- a-In–Ga–Zn–O with cation ratio In:Ga:Zn = 1:1:2, Ga atom (bonded to 4 O at 1.80 to 1.88 Å), no defects, quench #1: r2SCAN with semicore states (remark: such values missed their lab check; a learned potential made the glass) ⁷¹Ga quadrupolar coupling constant C_Q 21.6 MHz
- amorphous Ga-Zn-O with Ga:Zn = 1:5, Zn atom (bonded to 5 O at 1.95 to 2.28 Å), no defects, quench #1: LAK on r2SCAN geometries (remark: such values missed their lab check; a learned potential made the glass) ⁶⁷Zn NMR quadrupolar coupling parameter C_Q -26.7 MHz
- pristine Co(0001), Cl atom (in Cl3MoO; bonded to Mo, and to 2 Co of the surface) of the adsorbed product of the step MoOCl4 → MoOCl3* + Cl*, adsorbed at a surface density of 1.19 × 10¹⁴ per cm²: r2SCAN ΔSCF on r2SCAN+rVV10 geometries (remark: not checked against measurements; the product may have lower forms) ΔE_B(Cl 2p3/2) relative to Mo-bonded Cl in MoOCl₄ gas with the surface's pre-adsorption work function added -2.20 eV, Cl 2p3/2 initial-state shift vs. Mo-bound Cl in MoOCl₄(g), adsorbate-free surface work function added 0.13 eV, final-state term of ΔBE(Cl 2p3/2) vs. Cl bonded to Mo in gas-phase MoOCl₄, after adding the work function Φ of the adsorbate-free surface -2.33 eV
- Ta₂C (tantalum hemicarbide) (#164), substitutional molybdenum on the tantalum site, chemical potentials bounded by the elemental phases or spontaneous vacancy formation, competing compounds not considered: PBEsol on r2SCAN geometries (remark: not checked against measurements) solution energy of Mo under Ta-rich conditions, relative to bulk Mo 0.74 eV, solution energy of Mo under C-rich conditions, relative to bulk Mo -0.26 eV
- gaseous MoF3Cl, name: chlorotrifluoromolybdenum: ωB97M-V//ωB97X-D3(BJ) spin multiplicity of the ground state 3
- hydroxylated monoclinic HfO2(-111), with 2.3 terminal OH and 2.3 bridging OH per nm², O atom (in C5HF6O2; bonded to C, and to Hf of the surface; one of 2 alike) of reacted hexafluoroacetylacetone (enol) (split into C5HF6O2 (on Hf) and H (on O)), coverage 0.76 per nm²: HSE06 ΔSCF on r2SCAN+rVV10 geometries (remark: not checked against measurements; other products may be lower) core-level O 1s binding-energy shift (relative to O bonded to C in gaseous Hhfac) -1.74 eV
- a-In–Ga–Zn–O with cation ratio In:Ga:Zn = 3:1:2, In atom (bonded to 5 O; 2.17 Å from the defect) at an O vacancy (charge +2; the missing O was bonded to 2 In and 1 Ga; nearest metals In at 2.2 Å, In at 2.5 Å, Ga at 3.0 Å, Ga at 3.1 Å and In at 3.3 Å): DFT-r2SCAN (remark: such values missed their lab check, which had only other elements; a learned potential made the glass; includes a lasting rearrangement of the glass) ¹¹⁵In quadrupolar coupling constant C_Q -339 MHz, asymmetry η_Q of the quadrupole coupling tensor 0.43
- CCHCHCHCCHCHC on I-precovered Rh(111) (3.0 I/nm²), lateral cell area: 1.01 nm²: r2SCAN+rVV10//rev-vdW-DF2 (remark: the same calculation in rev-vdW-DF2 missed its lab check on clean surfaces; the slab's lower magnetic state isn't used) formation energy with CH₄(g) and H₂(g) as reference states 9.02 eV, adsorption energy relative to that on the clean surface (positive = destabilized) 0.88 eV
- a-InGaZnO₄ (cooling rate 3 K/ps), In atom (bonded to 6 O; 3.69 Å from the defect) at interstitial H (charge -1; as H on metal; nearest metals Zn at 1.7 Å, Zn at 1.9 Å, In at 2.2 Å, Ga at 2.7 Å and Ga at 3.1 Å): DFT-r2SCAN (remark: such values missed their lab check, which had only other elements; a learned potential made the glass; usually not the lowest form at this charge; includes a lasting rearrangement of the glass) ¹¹⁵In quadrupolar coupling constant C_Q -147 MHz, asymmetry η_Q of the quadrupole coupling tensor 0.26
- α-quartz silica, phosphorus–sulfur defect pair (P_Si–S_O), charge +1, C1 symmetry, atom: the defect's P, with 3 O and 1 S as neighbours: DFT-r2SCAN highest local vibrational mode (LVM) frequency with only this atom allowed to move 752 1/cm, Einstein-oscillator wavenumber ν̃_E for one atom vibrating along its second-stiffest axis in an otherwise rigid lattice 715 1/cm, single-atom vibrational frequency in the softest direction with all other atoms frozen 609 1/cm
- a 3-layer stack of WS2 in AbA BcB CbC stacking, sites lettered from the bottom, anions in capitals: optB86b-vdW (remark: not checked against measurements) interplanar spacing across the van der Waals gap between layers 1 and 2 from the bottom 3.069 Å, interplanar spacing across the van der Waals gap between layers 2 and 3 from the bottom 3.076 Å
- CH₃C(CH₂)N* → CH₃C(CH)N* + H* on Co/Si-terminated CoSi(100): RPBE//rev-vdW-DF2 (remark: not checked against measurements) reaction energy at infinite separation of the adsorbed species 0.31 eV
- free pair of neutral boron and aluminum atoms, lowest potential curve found, separated-atom asymptote set to zero: scalar-relativistic PBE0 (remark: not checked against measurements) pair interaction energy at an interatomic distance of 1.3 Å 6.943 eV, pair interaction energy at an interatomic distance of 1.4 Å 3.611 eV, pair interaction energy at an interatomic distance of 1.5 Å 1.305 eV, pair interaction energy at an interatomic distance of 1.6 Å -0.224 eV, pair interaction energy at an interatomic distance of 1.8 Å -1.748 eV
- an adatom of Li on free-standing monolayer 1T-SnS2: rev-vdW-DF2 (remark: depends on the cell's size; not checked against measurements) binding energy of the free neutral atom to the sheet (positive if bound) 2.97 eV
- body-centered cubic niobium, silver–vacancy pair moving on the niobium sublattice, path: the lowest for long-range travel: DFT-PBEsol (remark: a rival form or path lies close; this method missed its lab check) migration volume (positive if pressure raises the barrier) 1.0 Å³
- gas-phase reaction MoHI3 → MoI2 + HI: ωB97M(2)//ωB97M-V (remark: not checked against measurements; the products need a change of spin) Δ‡H at 298 K (one step) 249.3 kJ/mol
- the gas-phase dissociation SiF(OEt)⁺ → SiF + OEt⁺ (rearranged): ωB97M-V//ωB97X-D3(BJ) (remark: not checked against measurements) D(0 K) 1.86 eV
- Si(100)-(2×1):H with one H per dimer atom, (dimethylamino)trimethylsilane adsorbed, slab cell with a surface area of 1.18 nm²: transition-state theory on HSE06-D3(BJ)//r2SCAN+rVV10 (remark: not checked against measurements) log10 of the first-order rate constant for molecular desorption in s⁻¹ at 150 °C 11.6, log10 of the first-order rate constant for molecular desorption in s⁻¹ at 250 °C 12.6
- H-covered Si(001)-(2×1) with rebonded SB step edges, apart from the reacting sites, reaction GeH4(g) → GeH3* + H* (dissociative adsorption) at two neighbouring rebonded atoms at a step's foot (bare Ge and bare Ge), lateral cell area of 4.73 nm²: r2SCAN+rVV10 Ge–Ge distance for the bond formed in the reaction, in the product 2.42 Å, product-state bond length of the newly formed H–Ge bond 1.54 Å
- R3m-phase InGaZnO₄ doped on the In site at Hf/(Hf + In) = 11.1 at.% (1.4×10²¹ Hf atoms/cm³), Ga and Zn on separate crystal planes, periodically arranged neutral dopants, cell fixed to the undoped r2SCAN one, site point group m, spin-orbit interaction omitted: LAK on r2SCAN geometries (remark: not checked against measurements; another form is close in energy, and other methods may prefer it) relative band velocity at E_F (doped/undoped, with the dopant-array band-folding correction) 0.97, Fermi-surface spectral weight of the unfolded band 97 %, projection of the band onto Hf atoms at the Fermi surface 1.3 %, contribution of the replaced host atom to the band at the Fermi surface before doping 2.9 %
- entrance-channel complex of the gas-phase CuI + NH₃ → CuH(NH₂)I oxidative addition, spin singlet: PBE0-D3(BJ)//ωB97X-D3(BJ) (remark: not checked against measurements) H − H(separated reactants) at 298 K -150.9 kJ/mol
- normal O site near the interface of an amorphous Al₂O₃ film on amorphous InGaZn₄O₇, 1.9 Å into the amorphous Al2O3 from interface 1, total charge +1, reaction: O-H → H on another O, sought towards the channel's middle: DFT-r2SCAN (remark: one path at one site in one model; not checked against measurements) forward barrier height 1.57 eV
- gas-phase silylation reaction SiH₃N(CH₃)₂ + SiH₄ → CH₃N(CH₃)SiH₂SiH₃ + H₂: transition-state theory with Eckart tunneling on r2SCAN-D4//ωB97X-D3(BJ) (remark: not checked against measurements) base-10 logarithm of the limiting high-pressure rate constant k_∞ in cm³ molecule⁻¹ s⁻¹ at 100 °C -41.4, base-10 logarithm of the limiting high-pressure rate constant k_∞ in cm³ molecule⁻¹ s⁻¹ at 200 °C -35.6, base-10 logarithm of the limiting high-pressure rate constant k_∞ in cm³ molecule⁻¹ s⁻¹ at 300 °C -31.8, base-10 logarithm of the limiting high-pressure rate constant k_∞ in cm³ molecule⁻¹ s⁻¹ at 400 °C -29.0
- (0001) surface of GaN, hydrogen-terminated away from the reaction site, reaction C2H5* → C2H5(g) (desorption of a radical) at a surface Ga atom, 0.75 ML H coverage, H on an adjacent Ga, 1.05 nm² surface cell: rev-vdW-DF2//r2SCAN+rVV10 (remark: not checked against measurements) energy of desorption 3.18 eV